An ordered monolayer of the thiol C7H8S (R-SH → RS* + H*, R = benzyl, H* on a surface anion) on adsorbate-free GaN(10-10) (2.43 molecules per nm², 2 per cell) was studied in BEEF-vdW on rev-vdW-DF2 geometries (remark: this kind of calculation missed its lab check; such changes were mostly too negative), where its ΔΦ (vacuum level shift, no band bending) equals -0.26 eV.

Within optB88-vdW on rev-vdW-DF2 geometries, an ordered monolayer of the alcohol C12H26O (R-OH → RO* + ½ H2, R = dodecyl) on (111) face of bare platinum (3.75 molecules per nm², 1 per cell) (remark: this kind of calculation missed its lab check; such changes were mostly too negative; noisy by about 0.05 eV) is found to have a coating-induced work function change of -1.07 eV.

An ordered monolayer of the sulfonic acid C4H10O3S (R-SO3H → RSO3* + H*, R = butyl, H* on a surface anion) on clean (001) surface of monoclinic ZrO2 (2.48 molecules per nm², 2 per cell) was studied in r2SCAN+rVV10 on rev-vdW-DF2 geometries (remark: this kind of calculation missed its lab check; such changes were mostly too negative; the surface may rebuild to a lower form; includes a rearrangement of the surface), where its ΔΦ (vacuum level shift, no band bending) equals -0.97 eV.

An ordered monolayer of the amine C8H19N (R-NH2 → RNH2*, R = octyl) on (111) face of bare nickel (3.85 molecules per nm², 1 per cell) was studied in optB88-vdW on rev-vdW-DF2 geometries (remark: this kind of calculation missed its lab check; such changes were mostly too negative; noisy by about 0.05 eV), where its coating-induced work function change equals -2.69 eV.